With r2SCAN+rVV10, we obtain for 3R-Nb2CS2 a mean imaginary dielectric constant ε₂ due to interband transitions at wavelengths of 800 to 2500 nm of 14.
With DFT (r2SCAN), we obtain for the La-Au-Al compound La3Au4Al4 in Immm a second-order elastic constant C11 of 116 GPa, a second-order elastic constant C12 of 59.1 GPa, a second-order elastic constant C13 of 67.8 GPa, a second-order elastic constant C22 of 151 GPa, a second-order elastic constant C23 of 74.2 GPa and a second-order elastic constant C33 of 141 GPa.
With hybrid DFT (HSE06), we obtain for Ba12Cl5F19 in P-62m a calculated Eg (direct) of 7.45 eV and a calculated Eg (with SOC) of 7.40 eV.
Calculations on InMoO4 in P21/c with r2SCAN+U yield a Mo quadrupolar coupling constant CQ (absolute value) of 2.02 MHz and a highest NQR transition frequency for Mo of 0.601 MHz.
With DFT (r2SCAN), we obtain for Ba3Ho2Cu2PtO10 in C2/m a Cu-site m_spin magnitude (incl. SOC, excl. 4f moments) of 0.61 μB.
With DFT (r2SCAN), we obtain for the Y-Cu-Ga compound YCu2Ga3 in C2/m a Ga 4p electron count per atom (filled states) of 2.4 and a mean energy of the filled gallium 4p states measured from the Fermi level of -3.49 eV.
Calculations on Ca8PdGa2 in C2/m with DFT (r2SCAN) yield a Pd 4d electron count per atom (filled states) of 9.7, a mean energy of the filled palladium 4d states measured from the Fermi level of -2.77 eV, a Ga 4s electron count per atom (filled states) of 1.7, a mean energy of the filled gallium 4s states measured from the Fermi level of -5.69 eV, a Ga 4p electron count per atom (filled states) of 3.8 and a mean energy of the filled gallium 4p states measured from the Fermi level of -1.07 eV.
With DFT (r2SCAN), we obtain for Sr2Ag6InGa in C2/m a D(EF) of 0.31 per eV per atom.
Calculations on the Y-Ir-Zn compound Y11Ir4Zn9 in Cmmm with DFT (r2SCAN) yield a mean Bader basin volume V_Bader of Y of 16.5 Å3, a mean Bader basin volume V_Bader of Ir of 27.8 Å3 and a mean Bader basin volume V_Bader of Zn of 25.1 Å3.
With DFT (r2SCAN), we obtain for recoil-free γ-ray resonance absorption by europium-151 in SrEu2Al2Ge4 (strontium europium aluminum germanide) in C2/m a Eu Mössbauer shift δ (w.r.t. EuF3) of -9.7 mm/s, a Eu quadrupole interaction eQV_zz of -7.02 mm/s, a main component Vzz of the EFG tensor at Eu of -5.59 ×10²¹ V/m² and an asymmetry parameter of the electric field gradient at Eu of 0.58.
With DFT (r2SCAN), we obtain for CsBrF2 in R-3m a VB1–VB2 splitting of 0.00 eV.
With r2SCAN shifted to the HSE06 gap, we obtain for TlH2Cl3 in C2/c a refractive index at 589 nm at 40° to the c axis of 1.76, a refractive index nb at 589 nm of 1.88 and an index of refraction at 16° to the a-axis for a wavelength of 589 nm of 1.89.
Calculations on CoAuSe2 (cobalt gold selenide) in P63/mmc with DFT (r2SCAN) yield a heat of formation of -0.26 eV per atom.
Calculations on Cs2YNpO6 in R-3m with DFT (r2SCAN) yield a heat of formation of -2.78 eV per atom.
Calculations on Cs3Cr2Br9 (cesium chromium bromide) in P63/mmc with hybrid DFT (HSE06) yield a calculated Eg (direct) of 3.03 eV.
With DFT (r2SCAN), we obtain for the Zr-Rh-Ir compound Zr4RhIr in I422 a D(EF) of 1.13 per eV per atom.
Calculations on the Sr-Sc-Al compound SrSc4Al5 in P4/mmm with DFT (r2SCAN) yield a heat of formation of -0.38 eV per atom.
Calculations on the Nb-Al compound Nb8Al in Fmmm with DFT (r2SCAN) yield a cell volume per atom of 17.8 Å3/atom.
With DFT (r2SCAN), we obtain for the Ca-Au-Bi compound Ca3Au2Bi in P-3m1 a cell volume per atom of 26.3 Å3/atom.
Calculations on the Ti-Nb-Mo compound Ti2Nb3Mo4 in P-3m1 with DFT (r2SCAN) yield a D(EF) of 1.05 per eV per atom.
Calculations on C2H2CdIN3S in Pbcn with r2SCAN+rVV10 yield an electron effective mass m* (in-plane) of 3.9 m_0, an electron effective mass for density of states calculations of 6.3 m_0, a CB effective density of states at room temperature of 4e+20 per cm³, an energy separation between the two lowest conduction bands of 0.00 eV, an effective mass of a hole (m*h) of 11 m_0 and an effective hole mass in the layer plane of 28 m_0.
With DFT (r2SCAN), we obtain for La3Au2Zn2Si4 (lanthanum gold zinc silicide) in Immm a DOS at EF with SOC of 0.42 per eV per atom.
Calculations on Ti5C4O in Immm with DFT (r2SCAN) yield a heat of formation of -1.40 eV per atom.
Calculations on the Y-Pd-Bi compound YPd9Bi2 in P4/mmm with DFT (r2SCAN) yield an Y 4d contribution to N(EF) in states per eV per Y atom of 0.20, a Pd 4d contribution to N(EF) in states per eV per Pd atom of 0.24, a Bi 6s contribution to N(EF) in states per eV per Bi atom of 0.030 and a Bi 6p contribution to N(EF) in states per eV per Bi atom of 0.64.